First-principles data

amorphous oxide with a metal composition of In:Ga:Zn = 2:3:1, Ga atom (bonded to 4 O; 3.90 Å from the defect) (the lower in coupling of 2 such) at an O vacancy (charge 0; the missing O was bonded to 1 In and 2 Ga; nearest metals Ga at 1.7 Å, Ga at 1.8 Å, In at 2.6 Å, In at 3.2 Å and Zn at 3.5 Å) | HSE06 on r2SCAN geometries (remark: such values missed their lab check; a learned potential made the glass) | nuclear quadrupole coupling constant C_Q of ⁷¹Ga -9.1 MHz
Ga-Zn-O in the amorphous phase (Ga:Zn at. ratio 1:1), Ga atom (bonded to 5 O; 2.49 Å from the defect) at interstitial H (charge -1; as a hydroxyl; nearest metals Zn at 2.4 Å, Ga at 2.5 Å, Ga at 2.6 Å, Zn at 2.7 Å and Ga at 3.0 Å) | HSE06 on r2SCAN geometries (remark: such values missed their lab check; a learned potential made the glass; metals trap two of the electrons; includes a lasting rearrangement of the glass; the sign means little, as η is near 1) | nuclear quadrupole coupling constant C_Q of ⁷¹Ga 15.1 MHz
amorphous In-Ga oxide (In:Ga = 1:1), Ga atom (bonded to 5 O at 1.81 to 2.09 Å), defect-free, quenched sample 8 | r2SCAN (remark: such values missed their lab check; a learned potential made the glass) | nuclear quadrupole coupling constant C_Q of ⁷¹Ga -15.3 MHz | η_Q 0.52
Ga-Zn-O in the amorphous phase (Ga:Zn at. ratio 2:1), Ga atom (bonded to 5 O at 1.89 to 2.00 Å), undefected host, quenched structure no. 8 | r2SCAN (remark: such values missed their lab check; a learned potential made the glass) | nuclear quadrupole coupling constant C_Q of ⁷¹Ga 16.4 MHz | η_Q 0.71